We ran r2SCAN on Hf₄CN₃ (P4/mmm, #123) and found that its bulk modulus K is 272 GPa.